Simulation summary

In$_{2}$MoO$_{6}$(001) surface [P4$_{2}$/mnm], film 14.4 angstroms in thickness by DFT-PBEsol → electron affinity 3.65 eV
HfSiO$_{4}$ [Cmmm] by DFT-PBEsol → lattice constant a 6.330 Å, lattice constant b 6.502 Å, lattice constant c 2.945 Å, density 7.414 g/cm³, mean distance to the nearest neighbour 1.848 Å, mean distance from Hf to its 6 nearest neighbours 2.049 Å [experiment: HfSiO4 (tetragonal, I41/amd): density 7 g/cm³ (298 K)]
Bi2Te2Se [R-3m], neutral Se-on-Bi antisite, 35-atom cell by PBE+D3(BJ) (remark: doubtful: the moment doesn't fit the electron count, so bands are partly filled on this k-mesh) → net spin moment of the cell 0.748 μB, largest spin moment on one atom 0.129 μB
GeSiN2O [P21], neutral Si vacancy, 30-atom cell, from the pure elements by SevenNet-0 (machine-learned potential) → defect formation energy 12.25 eV
KAgAlF$_{5}$ [Pmmm] by DFT-PBEsol → volume 14.9 Å³ per atom
In$_{3}$GaN$_{4}$(010) surface [Cm], film 5.2 angstroms in thickness by DFT (r2SCAN) (remark: doubtful: it includes the strain energy of another functional's geometry) → surface energy 1.55 J/m²
PdNiSi$_{2}$ [Pmn2$_{1}$] by DFT-PBEsol → density of states within about 0.2 eV of the Fermi level 0.248 states/eV per atom, shear modulus (Hill average) 72.79 GPa, Young's modulus (Hill average) 191.9 GPa
LiGeTaO$_{5}$ [C2/c], $\mathrm{V_{Ta}}^{0}$, 32-atom simulation cell by LAK → net spin moment of the cell 5 μB, largest spin moment on one atom 0.808 μB
α′-CoFe, $\mathrm{V_{Fe}}^{0}$, 32-atom simulation cell by DFT-PBEsol → density of states within about 0.4 eV of the Fermi level 0.633 states/eV per atom, spin polarisation near the Fermi level -49.21 %, net spin moment of the cell 68.94 μB, largest spin moment on one atom 2.779 μB
Zn$_{2}$ZrTiO$_{6}$ [C2/m] by r²SCAN+D3(BJ) → volume 12.3 Å³ per atom
BaSrSi$_{4}$(100) surface [I$\bar{4}$m2], film 6.7 angstroms in thickness by PET-OMat-S (machine-learned potential) → surface energy 0.71 J/m²
Ga3AsSb2 [I-4m2], (100) surface, 8.4 Å film by AM05 → computed smallest direct gap 0.600 eV